We ran rev-vdW-DF2 on solid Ba(C5Me5)2(C4H13N3) (C4H13N3 has SMILES NCCNCCN) (molecular crystal, space group C2/c, 4 formula units per primitive cell, an ordered model of a disordered crystal) (remark: this method missed its lab check on differences between like compounds; melting and decomposition are ignored; this method overstates metal-organics' vapor pressures, on average over tenfold; a very soft mode may overstate the entropy and pressure; this functional's sublimation energies depend on the pseudopotentials) and found that its log10 vapour pressure (Pa) at 25 °C is -11.5, its log10 vapour pressure (Pa) at 225 °C is 0.3, its log10 vapour pressure (Pa) at 275 °C is 1.9, its log10 vapour pressure (Pa) at 325 °C is 3.2 and its T_sub at a vapor pressure of 1 Torr is 556 K.

When solid Cr(acac)3 (molecular crystal, space group P21/c, 4 formula units per primitive cell) is calculated with r2SCAN+rVV10//rev-vdW-DF2 (remark: the same calculation in rev-vdW-DF2 missed its lab check on differences between like compounds; melting and decomposition are ignored), the log10 vapour pressure (Pa) at 100 °C is -0.8, the log10 vapour pressure (Pa) at 150 °C is 1.5 and the log10 vapour pressure (Pa) at 200 °C is 3.4.

When Os₃(CO)₉Se₂(s) (molecular crystal, space group P-1, 2 formula units per primitive cell) is calculated with PBE0-D4//rev-vdW-DF2 (remark: the same calculation in rev-vdW-DF2 missed its lab check on differences between like compounds; melting and decomposition are ignored; this method overstates metal-organics' vapor pressures, on average over tenfold), the log10 vapour pressure (Pa) at 25 °C is -4.6, the log10 vapour pressure (Pa) at 50 °C is -2.8, the log10 vapour pressure (Pa) at 100 °C is 0.0, the log10 vapour pressure (Pa) at 150 °C is 2.2 and the T_sub at a vapor pressure of 1 Torr is 422 K.

When solid Os3(CO)10H2 (molecular crystal, space group P-1, 2 formula units per primitive cell) is calculated with PBE0-D4//rev-vdW-DF2 (remark: the same calculation in rev-vdW-DF2 missed its lab check on differences between like compounds; melting and decomposition are ignored; this method overstates metal-organics' vapor pressures, on average over tenfold), the log10 vapour pressure (Pa) at 0 °C is -2.6, the log10 vapour pressure (Pa) at 25 °C is -0.8, the log10 vapour pressure (Pa) at 50 °C is 0.6, the log10 vapour pressure (Pa) at 100 °C is 2.9 and the T_sub at a vapor pressure of 1 Torr is 354 K.

When solid Re(C5H4I)(CO)3 (C5H4I has SMILES Ic1cc[cH-]c1) (molecular crystal, space group P212121, 4 formula units per primitive cell) is calculated with r2SCAN-D4//rev-vdW-DF2 (remark: the same calculation in rev-vdW-DF2 missed its lab check on differences between like compounds; melting and decomposition are ignored; this method overstates metal-organics' vapor pressures, on average over tenfold; a very soft mode may overstate the entropy and pressure), the log10 vapour pressure (Pa) at 25 °C is 0.3, the log10 vapour pressure (Pa) at 75 °C is 2.6, the log10 vapour pressure (Pa) at 125 °C is 4.3 and the T_sub at a vapor pressure of 1 Torr is 337 K.

We ran r2SCAN-D4//rev-vdW-DF2 on Sc(hfac)3(s) (molecular crystal, space group P-3, 6 formula units per primitive cell, hypothetical packing copied from the Mo analogue) (remark: the same calculation in rev-vdW-DF2 missed its lab check on differences between like compounds; melting and decomposition are ignored; this method overstates metal-organics' vapor pressures, on average over tenfold; a very soft mode may overstate the entropy and pressure) and found that its log10 vapour pressure (Pa) at 0 °C is -1.6 and its log10 vapour pressure (Pa) at 25 °C is 0.4.

We ran r2SCAN-D4//rev-vdW-DF2 on BiF₅(s) (chain structure, space group I4/m, 1 formula unit per primitive cell) (remark: the same calculation in rev-vdW-DF2 missed its lab check on differences between like compounds; melting and decomposition are ignored; the crystal's bond lengths may be wrong, to judge by measurements) and found that its log10 vapour pressure (Pa) at 0 °C is -5.0, its log10 vapour pressure (Pa) at 25 °C is -3.3, its log10 vapour pressure (Pa) at 50 °C is -1.8, its log10 vapour pressure (Pa) at 100 °C is 0.5 and its T_sub at a vapor pressure of 1 Torr is 420 K.

We ran rev-vdW-DF2 on Fe₃(CO)₉Te₂(s) (molecular crystal, space group P-1, 2 formula units per primitive cell) (remark: this method missed its lab check on differences between like compounds; melting and decomposition are ignored; this method overstates metal-organics' vapor pressures, on average over tenfold; this functional's sublimation energies depend on the pseudopotentials) and found that its log10 vapour pressure (Pa) at 25 °C is -1.7, its log10 vapour pressure (Pa) at 50 °C is -0.2, its log10 vapour pressure (Pa) at 100 °C is 2.2, its log10 vapour pressure (Pa) at 150 °C is 4.0 and its T_sub at a vapor pressure of 1 Torr is 371 K.